Computed values

monoclinic HfO2(001) after fluorination, with 7.6 F atoms/nm² in bridge sites, F atom (bonded to Si; one of 2 alike) of intact adsorbed SiF4, areal coverage of 0.95 per square nanometer
functional: r2SCAN on r2SCAN+rVV10 geometries
remark: one of several forms of this termination; the surface is metastable, as it has a lower form; at best metastable, as a reacted form is lower
Bader charge on F in the ground state: -0.81 e
Bader charge of F with the core hole (hole charge included): 0.01 e
gain in QTAIM electron population of the adsorbate due to the core hole (exaggerates the charge transfer): 0.13
max–min spread in initial-state F 1s chemical shifts among like atoms: 0.15 eV